{"formula": "boron carbide", "sg": "Cm", "case": "interstitial silver atom", "xc": "HSE", "remark": "a lower state may be missing; less sure for a partly filled d or f shell; a charge may not be stable; the host's gap may be too narrow; the guest may have taken a host atom's site; this method missed its lab check", "double acceptor level (2−/−) above Ev [eV]": 3.20, "double acceptor level (2−/−) below Ec [eV]": 0.61, "triple acceptor level (3−/2−) above Ev [eV]": 3.20, "triple acceptor level (3−/2−) below Ec [eV]": 0.61}
{"formula": "HfSSe/ZrS₂ heterobilayer, HfSSe top layer (Se-Hf-S from below) offset by 1/6 of the cell's long diagonal from AbC CbA stacking", "case": "sites lettered from the bottom, anions upper-case, strained to a shared lattice, AbC AcB at 1/3", "xc": "r²SCAN+rVV10", "remark": "not checked against measurements", "energy difference relative to the AbC AcB stacking configuration [meV per unit cell]": 40.05, "distance from the top atomic plane of the lower layer to the bottom atomic plane of the upper layer [Å]": 3.420, "change in electrostatic potential from the bottom vacuum to the top vacuum [mV]": 103.1}
{"formula": "decomposition of adsorbed Ru(acac)(CO)₂ to adsorbed Ru(CO)₂ and adsorbed acetylacetonate on the (10-15) surface of ruthenium", "case": "acac: acetylacetonate", "xc": "harmonic transition-state theory on optB88-vdW//rev-vdW-DF2", "remark": "the same calculation in rev-vdW-DF2 missed its lab check on barriers; the barrier may be too low, as DFT didn't follow the whole path", "log10(kf/s⁻¹) at 200 °C": 9.5, "log10(kf/s⁻¹) at 300 °C": 10.1, "log10(kf/s⁻¹) at 400 °C": 10.5, "log10 of the site-normalized backward rate constant in s⁻¹ at unit coverages, 300 °C": 6.4}
{"formula": "attack of OH⁻ on SiF₃-OAl(OH)₂(H₂O) (a cluster representing aluminum silicate) that breaks the Si–O bond in water", "case": "3 extra explicit H2O, [etchant] = 1 M, associative pathway", "xc": "r²SCAN-D4/SMD//B3LYP-D4", "remark": "this method missed its lab check; includes the metal's uptake of water; the metal may hold too few waters; forms with a further bridge, which can be much lower, were left out", "complexation free energy at 25 °C (reactant complex minus separated reactants) [kJ mol⁻¹]": -75.1, "ΔG of TS1 for Si-O bond formation at 25 °C with respect to the separate reactants [kJ mol⁻¹]": -61.0, "Gibbs free energy of the first intermediate (adduct) relative to the separated reactants at 25 °C [kJ mol⁻¹]": -69.2, "ΔG‡ of TS2 (2 H transfers) measured from the separated reactants at 25 °C [kJ mol⁻¹]": -62.2, "ΔG of the second intermediate vs. separated reactants (adduct, 25 °C) [kJ mol⁻¹]": -77.1, "ΔG(TS3, H transfer) vs. separated reactants at 25 °C [kJ mol⁻¹]": -70.9}
{"formula": "reaction HCOOH* → HCO* + OH* on Ir(111) precovered with 1.2 (EtCp) per nm²", "case": "lateral cell area: 1.61 nm²", "xc": "harmonic transition-state theory on RPBE//rev-vdW-DF2", "remark": "the reactant is unbound in this method, so this means little", "log10(kf/s⁻¹) at 200 °C": 6.2, "log10(kf/s⁻¹) at 300 °C": 7.1, "log10(kf/s⁻¹) at 400 °C": 7.8}
{"formula": "In-Zn-O in the amorphous phase (In:Zn at. ratio 1:2)", "case": "O atom (bonded to 3 In and 1 Zn; 3.25 Å from the defect) at interstitial H (charge +1; as a hydroxyl; nearest metals Zn at 2.4 Å, Zn at 2.4 Å, Zn at 2.5 Å, Zn at 2.6 Å and In at 2.8 Å)", "xc": "LAK on r²SCAN geometries", "remark": "such values missed their lab check; a learned potential made the glass", "nuclear quadrupole coupling constant C_Q of ¹⁷O [MHz]": -2.09}
{"formula": "pristine Cu(111)", "case": "N atom (in NO2; bonded to 2 O) of reacted HNO3 (split into NO2 (on Cu) and OH (on Cu)), coverage = 1.14/nm2", "xc": "r²SCAN ΔSCF on r²SCAN+rVV10 geometries", "remark": "other products may be lower", "N 1s binding energy (referenced to the Fermi level, calibrated to one measured line) [eV]": 400.59}
{"formula": "a Ga vacancy near the interface of SiO2 on GaN(1-100)", "case": "6.3 Å into the GaN from interface 1, at a site bonded to 4 N, Fermi level at the VBM of GaN, against α-Ga", "xc": "HSE", "remark": "one site in one model; a broken-symmetry spin state; a hybrid's energy for a metal is a doubtful reference; not checked against measurements", "E^f (q = +1) [eV]": 7.08}
{"formula": "reaction OH* → H* + O* on Ni-terminated δ-Ni2Si(100) (axes b < a < c) precovered with 13.4 Si per nm²", "case": "lateral cell area: 1.05 nm²", "xc": "harmonic transition-state theory on rev-vdW-DF2", "remark": "this method missed its lab check on clean surfaces' barriers; the surface itself rearranges; the barrier may be too high, as the path starts above the reactants' lowest state", "log10(kf/s⁻¹) at 200 °C": 3.5, "log10(kf/s⁻¹) at 300 °C": 5.0, "log10(kf/s⁻¹) at 400 °C": 6.1, "log10 of the site-normalized backward rate constant in s⁻¹ at unit coverages, 300 °C": -1.3}
{"formula": "hydroxylated monoclinic HfO₂ (001) facet with 7.6 μ-OH groups per nm²", "case": "Mo atom (in F5Mo; bonded to 5 F, and to O of the surface) of reacted MoF6 (split into F5MoO (with O from the slab, on Hf) and F (on Hf)), coverage = 0.95/nm2", "xc": "r²SCAN+rVV10", "remark": "other products may be lower", "shortest Mo-F bond distance [Å]": 1.85, "longest Mo–F bond length [Å]": 2.15, "Mo–O(surf) bond length [Å]": 1.66, "Δz above the uppermost heavy atom of the adsorbate-free surface [Å]": 2.8}
{"formula": "La on Ta's site in a stack of amorphous SiO2 between TaN(001) electrodes with 4.0 more O per nm²", "case": "in the electrode's outer plane at interface 1, at a site bonded to 5 N + 1 O, 8.0×10¹³ per cm²", "xc": "GGA-PBEsol", "remark": "one site in one model; includes another atom's leaving its site; only its sign was checked against measurements", "Δφbn (positive if EWF rises) [eV]": -0.02}
{"formula": "a regular Si-O bond near the interface of SiO2 on Si(001)", "case": "0.7 Å into the amorphous SiO2 from interface 1, total charge 0, reaction: among the atoms of Si-O + HF, a step that breaks F-H and forms Si-F and O-H", "xc": "HSE", "remark": "one path at one site in one model; the reactants have a lower arrangement; not checked against measurements", "energy change from the isolated neutral site and gaseous HF to the initial state [eV]": 0.18}
{"formula": "threefold As with two Ga and one As neighbour, carrying a dangling bond, near the interface of Al2O3 on As-terminated GaAs(001)", "case": "1.6 Å into the GaAs from interface 2, the lower As-terminated (001) face of GaAs against Al2O3, total charge 0, reaction: As-H → H in one of that atom's back bonds", "xc": "RPBE", "remark": "one path at one site in one model; the bonds that change differ from those named; not checked against measurements", "energy of the transition state relative to the neutral passivated site alone [eV]": 0.66, "energy of the final state relative to the neutral passivated site alone [eV]": -0.32}
{"formula": "polar orthorhombic (Pca21) HfO2 with Tm on 6.25% of the cation sites and compensating vacancies on 1.56% of the O sites", "case": "stress-free, one quasi-random Hf30Tm2O63 cell, single domain, axis 1 the long one and 3 along the polarization as counted from fluorite", "xc": "LDA", "remark": "not checked against measurements", "stress-form piezoelectric constant (e33) [C m⁻²]": -1.37, "stress-form piezoelectric constant (e31) [C m⁻²]": -1.02, "stress-form piezoelectric constant (e32) [C m⁻²]": -1.29, "stress-form piezoelectric constant (e15) [C m⁻²]": -0.11, "stress-form piezoelectric constant (e24) [C m⁻²]": 0.69}
{"formula": "SiH₃N(CH₃)₂(ads) → SiH₂N(CH₃)₂(ads) + H(ads) on Si-terminated TaSi₂(10-12), N(CH₃)₂-precovered at 3.9 nm⁻²", "case": "lateral cell area: 1.53 nm²", "xc": "harmonic transition-state theory on RPBE//rev-vdW-DF2", "remark": "the layer rearranges into a higher form than its reference, and a lower one may exist; any barrier to entering the layer is left out; no saddle, as the path falls straight to the products; may be too fast, as any rise to the separated fragments isn't counted", "log10 of the unblocked reaction probability per gas-surface encounter at 300 °C (no blocking by the layer)": -18.2}
{"formula": "amorphous phase of In-Ga-Zn-O with 2:3:1 cation stoichiometry", "case": "Ga atom (neighbours O at 1.91, 1.94, 1.95 and 2.01 Å; H at 1.65 Å; nearest metal In at 2.87 Å; 1.65 Å from the defect) at an O vacancy with one H 2.0 Å away (charge -1; as H on metal; the missing O was bonded to 1 In and 2 Ga; the metals nearest to the vacant site are In at 1.5 Å, Ga at 2.0 Å, Ga at 2.6 Å, Zn at 3.3 Å and Ga at 3.4 Å)", "xc": "r²SCAN ΔSCF", "remark": "not checked against measurements; a learned potential made the glass; it may ionize in a larger cell; metals trap two of the electrons, and in HSE06 such forms are almost never as stable as charge +1; without the cell's charged background, about 0.2 eV higher per unit of positive charge", "XPS chemical shift ΔEb of the Ga 2p level relative to its mean in the defect-free film [eV]": -0.64}
{"formula": "Ga-Zn-O in the amorphous phase (Ga:Zn at. ratio 1:1)", "case": "Ga atom (bonded to 4 O; 3.82 Å from the defect) at an O vacancy (charge 0; the missing O was bonded to 2 Ga and 1 Zn; nearest metals Ga at 1.2 Å, Ga at 1.6 Å, Zn at 2.1 Å, Zn at 2.8 Å and Ga at 3.2 Å)", "xc": "HSE06 on r²SCAN geometries", "remark": "such values missed their lab check; a learned potential made the glass; the sign means little, as η is near 1", "gallium-71 quadrupolar coupling C_Q [MHz]": 20.8}
{"formula": "rutile stannic oxide", "sg": "P4₂/mnm", "case": "copper substitutional on tin, charge state -1, 2 unpaired electrons", "xc": "HSE06 (partly with r²SCAN force constants) + T-matrix", "remark": "not checked against measurements; the defect's scattering is probably a little low; a charged defect's resonance can depend on the cell's size; leaves out scattering by the defect's spin or reorientation", "minimum resonant phonon-scattering frequency, sharp or broad, from the phase shifts δ(ω) [THz]": 4.5}
{"formula": "low quartz SiO₂(0001) with 9.7 F per square nanometre", "case": "etch step (*O)2SiF2 + Cl(g) → (*O)SiClF2 + *O• (Cl• breaking the Si-O back bond, from the Si side), A = 1.44 nm² per surface cell", "xc": "rev-vdW-DF2//r²SCAN+rVV10", "remark": "r2SCAN+rVV10 missed its lab check on barriers; semilocal DFT tends to lower or remove radicals' barriers; without the halogen atom's spin-orbit coupling", "ETS − E_separated reactants [eV]": 1.09}
{"formula": "rutile titania", "sg": "P4₂/mnm", "case": "gallium substitutional on titanium, total magnetic moment 2 μB for q = +1 and 1 μB for q = 0", "xc": "HSE", "remark": "depends on the cell's size; such values missed their lab check", "effective phonon energy ħΩ in charge state +1, along the +1/0 configuration coordinate [meV]": 28, "lattice relaxation energy in charge state 0, starting from the relaxed structure of charge state +1 [eV]": 1.38, "SHR in charge state 0, from the geometry of charge state +1": 38, "effective phonon energy ħΩ in charge state 0, along the +1/0 configuration coordinate [meV]": 32, "0 K emission peak width (FWHM) for capture of a CBM electron by the +1 charge state [eV]": 0.51}
{"formula": "Si₄₄O₆₆ model of amorphous SiOₓ with x = 1.5", "case": "reaction Si-O + NH3 → Si-NH2 + H-O of one molecule with one Si-O bond, attack at the Si of one SiO4 unit, 1.61 Å bond taken as typical, leaving O shared by 2 Si with a bridging angle of 165°", "xc": "r²SCAN+rVV10", "remark": "this method missed its lab check on reaction energies; the glass is a bond-switching model; other bonds change too", "G(products) − G(reactants) at 25 °C with each gas at 1 bar [eV]": 1.86, "G(products) − G(reactants) at 400 °C with each gas at 1 bar [eV]": 2.49, "G(products) − G(reactants) at 900 °C with each gas at 1 bar [eV]": 3.29}
{"formula": "MoO₂Cl₂ on Si-terminated Mo₃Si(110) with 8.9 preadsorbed Si atoms per nm²", "case": "lateral cell area: 1.35 nm²", "xc": "optB88-vdW//rev-vdW-DF2", "remark": "the same calculation in rev-vdW-DF2 missed its lab check on clean surfaces; an adsorbed state may be short-lived", "adsorption energy E_ads (negative = bound) [eV]": -2.63}
{"formula": "amorphous phase of In-Ga-Zn-O with 2:1:1 cation stoichiometry", "case": "O atom (bonded to 1 In, 1 Ga and 2 Zn; 3.09 Å from the defect) at an O vacancy (charge 0; the missing O was bonded to 3 In and 1 Zn; nearest metals In at 1.8 Å, Zn at 2.1 Å, In at 2.3 Å, In at 2.3 Å and Ga at 3.3 Å)", "xc": "LAK on r²SCAN geometries", "remark": "such values missed their lab check; a learned potential made the glass", "nuclear quadrupole coupling constant C_Q of ¹⁷O [MHz]": 3.81}
{"formula": "a-In₂O₃", "case": "reaction In-O + NH3 → In-NH2 + H-O of one molecule with one In-O bond, one typical site: 2.16 Å bond, attacked In with 6 O neighbors, leaving O with 4 In neighbors, angles to the bond 100°, 110° and 127°", "xc": "transition-state theory on r²SCAN+rVV10", "remark": "not checked against measurements; a learned potential made the glass; other bonds change too; may be several orders of magnitude too high; the search is unsure in glasses with a metal; no tunnelling or back reaction", "log₁₀ k_eff (effective rate per bond in s⁻¹, equilibrium with 1 bar gas, 25 °C)": -39.6}
{"formula": "CH₃CH(CH₃)OH on O-precovered Mo(110) (10.7 O/nm²)", "case": "lateral cell area: 1.12 nm²", "xc": "rev-vdW-DF2", "remark": "the layer has a lower arrangement that the search missed", "closest O(ads)–Mo(surf) contact [Å]": 2.32, "adsorbate C–C bond length [Å]": 1.51, "C–O bond length in the adsorbate [Å]": 1.51}
{"formula": "osmium(0001) slab", "sg": "P6₃/mmc", "case": "slab thickness 17.3 Å, relaxed 1×1 surface cell, interlayer spacing at the cut 2.16 Å", "xc": "r²SCAN", "electron work function [eV]": 5.3, "experiment": "work function 5.6 eV (single crystal, (0001) face, clean surface, photoemission)"}
{"formula": "A-lanthanum(III) oxide", "case": "oxygen interstitial paired with a hafnium substitutional on lanthanum, charge -1, C3 but nearly C3v symmetry, local vibrational mode: the highest of 4, an asymmetric Hf-O-O stretch", "xc": "RPBE at r²SCAN's lattice", "remark": "its lab check passed, but had no case like this; the structure may be metastable in r2SCAN", "harmonic wavenumber [cm^-1]": 729}
{"formula": "hexagonal boron nitride", "case": "silicon substitutional on boron, at the measured lattice, charge 0, spin 1/2, about C3v symmetry, nucleus: Si with 3 N at 1.69 Å, part of the defect and with the most spin", "xc": "PBEsol on HSE06 geometries", "net unpaired spin inside the atomic Voronoi polyhedron [electrons]": 0.548}
{"formula": "Ga-Zn-O in the amorphous phase (Ga:Zn at. ratio 1:2)", "case": "O atom (bonded to 2 Ga and 1 Zn; 3.51 Å from the defect) at an O vacancy (charge 0; the missing O was bonded to 3 Ga and 1 Zn; nearest metals Ga at 1.6 Å, Ga at 1.7 Å, Ga at 2.1 Å, Zn at 2.4 Å and Ga at 3.1 Å)", "xc": "r²SCAN", "remark": "not checked against measurements; a learned potential made the glass; with the core hole its sign may differ", "initial-state O 1s binding energy relative to the average for oxygen in the defect-free film [eV]": 0.62, "initial-state oxygen 1s core-electron binding energy minus that of the same atom without the defect [eV]": 0.17}
{"formula": "hydroxylated wurtzite ZnO(0001) (5.6 bridging OH/nm²)", "case": "In atom (in C2H7InNO; bonded to O and N, and to 2 O of the surface) of the adsorbed product of the step O-In(NMe2)2* + H2O → O-In(NMe2)(OH)* + HNMe2 (earlier: In(NMe2)3 monomer binds at O-H and loses NMe2 as HNMe2), coverage = 0.92/nm2", "xc": "HSE06 ΔSCF on r²SCAN+rVV10 geometries", "remark": "not checked against measurements; the slab has an unscreened polarization field; the product may have lower forms", "core-level In 3d5/2 binding-energy shift (relative to In bonded to 3 N in gaseous In(NMe2)3) [eV]": -2.73}
{"formula": "fourth transition state in the aqueous oxidation of the Ge-S bond of GeH2(OH)-SGeH3 (a cluster model of GeS2) by H2O2", "case": "3 further explicit waters, etchant at 1 mol/L, multistep oxidation; at this point: Ge-S breaks and H transfer", "xc": "ωB97M-V/SMD//B3LYP-D4", "Ge–S(leaving group) Wiberg bond index": 0.32, "partial charge on the leaving sulfur from intrinsic atomic orbital analysis [e]": 0.21}
{"formula": "polar orthorhombic (Pca21) Hf0.5Zr0.5O2 with Sr on 3.12% of the cation sites and W on 3.12% of the cation sites", "case": "stress-free, one quasi-random Hf15Zr15SrWO64 cell, single domain, axis 1 the long one and 3 along the polarization as counted from fluorite", "xc": "r²SCAN+rVV10", "remark": "not checked against measurements", "stress-form piezoelectric constant (e33) [C m⁻²]": -1.69, "stress-form piezoelectric constant (e31) [C m⁻²]": -2.17, "stress-form piezoelectric constant (e32) [C m⁻²]": -1.75, "stress-form piezoelectric constant (e15) [C m⁻²]": -0.30, "stress-form piezoelectric constant (e24) [C m⁻²]": 0.69}